Formula	Space group	Case	Theory	Remark	Result	experimental value
W2MoSi6	C2/m	-	PBE	-	lattice parameter a 8.506 Å; b 3.225 Å; c-axis lattice parameter 9.678 Å; ρ 8.547 g/cm3; avg. NN distance r_NN 2.610 Å; lattice angle β of the conventional cell 112.3 deg	-
FeCoNi2	R3m, #160	-	PBEsol	-	lattice parameter a 3.937 Å; c-axis lattice parameter 19.24 Å; ρ 8.954 g/cm3; avg. NN distance r_NN 2.362 Å; shortest Co nearest-neighbour distance 2.304 Å; d_max from Co to its first coordination shell 2.804 Å	-
Ti3TaCo12	R-3m, #166	-1.2% biaxial strain in the (0001) plane	LDA	-	lattice parameter a 4.898 Å; c-axis lattice parameter 24.42 Å; ρ 10.13 g/cm3; avg. NN distance r_NN 2.443 Å; shortest Ti nearest-neighbour distance 2.449 Å; d_max from Ti to its first coordination shell 2.481 Å	-
Sc2InGa3N6	Pm, #6	+0.75% biaxial strain in the (010) plane	PBEsol	-	lattice parameter a 5.405 Å; b 3.100 Å; c-axis lattice parameter 7.648 Å; ρ 6.452 g/cm3; avg. NN distance r_NN 2.146 Å; shortest Sc nearest-neighbour distance 2.186 Å	-
NbMoO5	Amm2, #38	-1.2% biaxial strain in the (001) plane	PBEsol	-	lattice parameter a 3.749 Å; b 3.785 Å; c-axis lattice parameter 13.06 Å; ρ 4.819 g/cm3; avg. NN distance r_NN 1.879 Å; shortest Nb nearest-neighbour distance 1.800 Å	-
Ge2Sb2Te5	Cm	-	r²SCAN	-	lattice parameter a 13.59 Å; b 6.084 Å; c-axis lattice parameter 9.592 Å; ρ 5.957 g/cm3; avg. NN distance r_NN 2.817 Å; lattice angle β of the conventional cell 133.8 deg	Ge2Sb2Te5 (trigonal, P-3m1): density = 6.441 g/cm³ (X-ray density)
MnNi3	P4/mmm, #123	-0.8% uniaxial strain along [001]	PBE	-	lattice parameter a 2.521 Å; c-axis lattice parameter 7.028 Å; ρ 8.591 g/cm3; avg. NN distance r_NN 2.498 Å; shortest Ni nearest-neighbour distance 2.493 Å; d_max from Ni to its first coordination shell 2.521 Å	-
TiPt2Se6	P-3m1, #164	-	PBE+D3(BJ)	-	lattice parameter a 3.688 Å; c-axis lattice parameter 15.65 Å; ρ 8.209 g/cm3; avg. NN distance r_NN 2.533 Å	-
Fe6Co	C2/m, #12	-1% uniaxial strain along [001]	PBE	-	lattice parameter a 16.38 Å; b 4.030 Å; c-axis lattice parameter 2.437 Å; ρ 8.175 g/cm3; avg. NN distance r_NN 2.437 Å; shortest Co nearest-neighbour distance 2.437 Å	-
Ca3In	Fm-3m, #225	+0.75% biaxial strain in the (111) plane	PBEsol	-	lattice parameter a 7.963 Å; ρ 3.092 g/cm3; avg. NN distance r_NN 3.421 Å; shortest In nearest-neighbour distance 3.417 Å; d_max from In to its first coordination shell 3.458 Å; strain perpendicular to the (111) plane -0.217 %	unstrained Ca3In (Fe3Al type (D0_3), Fm-3m): a = 7.86 Å
Co2PtNiSi4	Pm, #6	-1% biaxial strain in the (001) plane	PBEsol	-	lattice parameter a 5.091 Å; b 3.294 Å; c-axis lattice parameter 5.848 Å; ρ 8.195 g/cm3; avg. NN distance r_NN 2.271 Å; shortest Co nearest-neighbour distance 2.218 Å	-
Nb3AsP2	Imm2, #44	-2% uniaxial strain along [100]	PBE	-	lattice parameter a 3.318 Å; b 3.407 Å; c-axis lattice parameter 34.93 Å; ρ 6.992 g/cm3; avg. NN distance r_NN 2.556 Å; shortest Nb nearest-neighbour distance 2.537 Å	-
Ba2Al4AsP3	P21, #4	-0.5% uniaxial strain along [100]	PBE	-	lattice parameter a 7.386 Å; b 9.876 Å; c-axis lattice parameter 7.606 Å; ρ 3.643 g/cm3; avg. NN distance r_NN 2.593 Å; shortest As nearest-neighbour distance 2.520 Å	-
Pb3ZnSnS5	I4mm, #107	at 2 GPa	PBEsol	-	lattice parameter a 4.057 Å; c-axis lattice parameter 28.08 Å; ρ 6.942 g/cm3; avg. NN distance r_NN 2.586 Å; ⟨d⟩ from the Zn site to its 6 NNs 2.687 Å	-
Al3PN2	Cmc21, #36	-	PBE	-	lattice parameter a 10.20 Å; b 5.800 Å; c-axis lattice parameter 5.372 Å; ρ 2.926 g/cm3; avg. NN distance r_NN 1.994 Å; shortest N nearest-neighbour distance 1.918 Å	-
MgCo7O8	P3m1	+0.75% uniaxial strain along [0001]	PBE	not the ground state	lattice parameter a 3.230 Å; c-axis lattice parameter 21.02 Å; ρ 4.939 g/cm3; avg. NN distance r_NN 1.969 Å; shortest Co nearest-neighbour distance 1.963 Å; d_max from Co to its first coordination shell 2.004 Å	-
Mn2ReCSn	P4/mmm, #123	-0.5% biaxial strain in the (001) plane	PBEsol	-	lattice parameter a 3.880 Å; c-axis lattice parameter 4.088 Å; ρ 11.51 g/cm3; avg. NN distance r_NN 2.122 Å; shortest Mn nearest-neighbour distance 1.940 Å; d_max from Mn to its first coordination shell 1.940 Å	-
SrCaNi4As4	C2/m	-	PBEsol	-	lattice parameter a 10.76 Å; b 4.083 Å; c-axis lattice parameter 8.164 Å; ρ 6.630 g/cm3; avg. NN distance r_NN 2.497 Å; lattice angle β of the conventional cell 112.4 deg	-
ilmenite-type ZnSiO3	R-3, #148	at 4.5 GPa	PBEsol	-	lattice parameter a 4.749 Å; c-axis lattice parameter 13.62 Å; ρ 5.298 g/cm3; avg. NN distance r_NN 1.813 Å; ⟨d⟩ from the Si site to its 6 NNs 1.796 Å	ZnSiO3 (ilmenite, R-3) at ambient pressure: a = 4.746, c = 13.757 Å, density = 5.253 g/cm³ (X-ray density, powder X-ray diffraction)
Zr3S4Se2	-	freestanding sheet	PBEsol	-	lattice parameter a 3.664 Å; b 19.01 Å; avg. NN distance r_NN 2.565 Å; vertical height h between the lowest and highest atoms 3.281 Å	-
wurtzite ZnS	-	-	PBEsol	-	lattice parameter a 3.783 Å; c-axis lattice parameter 6.211 Å; ρ 4.203 g/cm3; avg. NN distance r_NN 2.320 Å	a = 3.81, c = 6.24 Å (wurtzite 2H), density = 4.09 g/cm³ (wurtzite 2H, X-ray density)
Cu5FeSe6	P3m1	-3% biaxial strain in the (0001) plane	PBEsol	-	lattice parameter a 3.723 Å; c-axis lattice parameter 18.22 Å; ρ 6.436 g/cm3; avg. NN distance r_NN 2.316 Å; shortest Se nearest-neighbour distance 2.260 Å; d_max from Se to its first coordination shell 2.496 Å	-
Zn4Ga2O7	P63/mmc, #194	+0.75% uniaxial strain along [11-20]	PBEsol	-	lattice parameter a 3.195 Å; c-axis lattice parameter 32.89 Å; ρ 5.822 g/cm3; avg. NN distance r_NN 1.957 Å; shortest Ga nearest-neighbour distance 1.849 Å; d_max from Ga to its first coordination shell 2.086 Å	-
TaWMo2S8	Imm2, #44	+1.2% biaxial strain in the (010) plane	r2SCAN+D3(BJ)	-	lattice parameter a 3.249 Å; b 24.40 Å; c-axis lattice parameter 5.633 Å; ρ 6.048 g/cm3; avg. NN distance r_NN 2.419 Å; shortest Ta nearest-neighbour distance 2.440 Å	-
In6GaAs7	R3m, #160	-0.5% biaxial strain in the (0001) plane	PBE	-	lattice parameter a 4.314 Å; c-axis lattice parameter 74.55 Å; ρ 5.320 g/cm3; avg. NN distance r_NN 2.630 Å; shortest In nearest-neighbour distance 2.656 Å; d_max from In to its first coordination shell 2.684 Å	-
Ga3B3N5As	P3m1, #156	-2.4% biaxial strain in the (0001) plane	PBE+D3(BJ)	-	lattice parameter a 2.734 Å; c-axis lattice parameter 17.60 Å; ρ 5.633 g/cm3; avg. NN distance r_NN 1.745 Å; shortest As nearest-neighbour distance 2.442 Å; d_max from As to its first coordination shell 2.442 Å	-
TiTaW2	P-3m1, #164	-	PBEsol	-	lattice parameter a 4.500 Å; c-axis lattice parameter 11.02 Å; ρ 15.38 g/cm3; avg. NN distance r_NN 2.711 Å; shortest Ta nearest-neighbour distance 2.701 Å; d_max from Ta to its first coordination shell 3.179 Å	-
Sc2GaP3	P-6m2	-	LDA	-	lattice parameter a 3.645 Å; c-axis lattice parameter 9.114 Å; ρ 4.000 g/cm3; avg. NN distance r_NN 2.584 Å	-
PbTiCSn	Pmm2, #25	at 1 GPa	PBE+D3(BJ)	-	lattice parameter a 3.465 Å; b 3.510 Å; c-axis lattice parameter 7.040 Å; ρ 7.481 g/cm3; avg. NN distance r_NN 2.262 Å; shortest Sn nearest-neighbour distance 2.145 Å	-
Y2Ti2O5Te2	I4/mmm, #139	at 4 GPa	r²SCAN	-	lattice parameter a 3.822 Å; c-axis lattice parameter 25.76 Å; ρ 5.372 g/cm3; avg. NN distance r_NN 2.192 Å; ⟨d⟩ from the Te site to its 14 NNs 3.462 Å	-
Sc2InAlO6	R3, #146	at 4 GPa	r²SCAN	-	lattice parameter a 5.208 Å; c-axis lattice parameter 13.88 Å; ρ 5.009 g/cm3; avg. NN distance r_NN 1.966 Å; shortest O nearest-neighbour distance 1.894 Å; d_max from O to its first coordination shell 2.266 Å	-
Ge2Sb2S5	Cm, #8	-2% biaxial strain in the (001) plane	r²SCAN	-	lattice parameter a 12.04 Å; b 5.368 Å; c-axis lattice parameter 8.535 Å; ρ 4.351 g/cm3; avg. NN distance r_NN 2.486 Å; shortest S nearest-neighbour distance 2.403 Å	-